Calculated properties

Task: estimate the rev-vdW-DF2 result for the reaction Hf(cyclo[CCHCHCHCH])Cp(NH)* → Hf(cyclo[CCHCHCHCH])(NH)* + (Cp)* on Hf/N-terminated HfN(100) (remark: this method puts whole depositions too far uphill).
Answer: reaction energy (each species adsorbed separately) 0.63 eV

Task: estimate the r2SCAN+rVV10//rev-vdW-DF2 result for the decomposition of SiClI2* to SiClI* and I* on the Sc/Si-terminated (010) surface of ScSi indexed with c < a < b (remark: not checked against measurements).
Answer: reaction energy (each species adsorbed separately) -1.14 eV

Task: estimate the RPBE//rev-vdW-DF2 result for *CH2CHCO → *CHCHCO + *H over Ni(111) (remark: not checked against measurements).
Answer: reaction energy (each species adsorbed separately) -0.09 eV

Task: estimate the r2SCAN+rVV10 result for the reaction Ge-Ge + H2 → Ge-H + H-Ge of one molecule with one Ge-Ge bond in non-crystalline GeSe (for a typical Ge–Ge bond of 2.72 Å, with 2 Se and 1 Ge neighbors on the attacked atom and 2 Se and 2 Ge on the leaving atom, whose other bonds make angles of 114°, 115° and 127° with this bond) (remark: this method missed its lab check on reaction energies; a learned potential made the glass).
Answer: reaction energy (from the free gas and the empty glass, negative if favourable) 0.53 eV

Q: What does rev-vdW-DF2 give for the reaction ZrI4* + AlH2* → AlH2I* + ZrI3* on Al-terminated D023-ZrAl3(110) (remark: this method puts whole depositions too far uphill)?
A: The reaction energy (each species adsorbed separately) is 0.03 eV.

Q: What does rev-vdW-DF2 give for the reaction MoH2Cp2* + O* → MoH2(Cp)* + cyclo[CH(O)CHCHCHCH]* on Mo(111) (remark: this method puts whole depositions too far uphill; an adsorbate's ring lies on the surface, and has nearly left its metal)?
A: The reaction energy (each species adsorbed separately) is 0.90 eV.

Task: estimate the HSE06-D3(BJ)//r2SCAN+rVV10 result for the reaction O-H* + O-ZrCl3* → (O)2ZrCl2* + HCl (later ligand exchange; following O-H* + ZrCl4 → O-ZrCl3* + HCl; the grafted Zr is bonded to one O and two OH of the surface) on hydroxylated (0001) surface of α-Al2O3 with a bridging OH density of 15.3 nm⁻² (cell cross-section 1.37 nm² parallel to the surface) (remark: not checked against measurements).
Answer: reaction energy (to the separated products, at the best site found) 1.55 eV

Q: What does RPBE//rev-vdW-DF2 give for the reaction Ni(dmap)2* → Ni(CH3N(CH3)CHCH(CH3)O)(dmap)* + H* on Ni/Si-terminated NiSi(111) (dmap: 1-dimethylamino-2-propoxide) (remark: this method puts whole depositions too far uphill)?
A: The reaction energy (each species adsorbed separately) is 0.56 eV.

Q: What does r2SCAN+rVV10 give for the reaction Ga(CH3)2* + H* → GaCH3* + CH4(g) (elimination from an adsorbed fragment; the group's CH3 leaves with the other site's H) at neighbouring atoms of two dimers in one row (Ge-Ga(CH3)2 and Ge-H) on otherwise saturated H/Si(001)-(2×1) surface (calculated in a cell of 2.36 square nanometers) (remark: not checked against measurements)?
A: The reaction energy (to the separated products) is 0.13 eV, the reaction energy (to the adsorbed products, before desorption) is -0.02 eV and the desorption energy of the gaseous product is 0.15 eV.

Q: What does rev-vdW-DF2 give for splitting of chemisorbed AlHCl2 into adsorbed AlCl2 and a hydrogen adatom on Al-terminated Ni2Al3(10-11) (remark: this method puts whole depositions too far uphill)?
A: The reaction energy (each species adsorbed separately) is 0.23 eV.

Q: What does optB88-vdW//rev-vdW-DF2 give for the reaction CH3CHCHC* → CH2CHCHC* + H* on Rh(100) (remark: not checked against measurements)?
A: The reaction energy (each species adsorbed separately) is -0.07 eV.

Q: What does RPBE//rev-vdW-DF2 give for SiH2Cl2* dissociation to SiHCl2* + H* on the (110) face of Si-terminated Mo3Si carrying 3.7 PF3 per nm² (1.35 nm² of surface per periodic cell) (remark: not checked against measurements; the layer rearranges into a higher form than its reference, and a lower one may exist; an adsorbed state may be short-lived)?
A: The reaction energy (each species adsorbed separately) is -0.19 eV.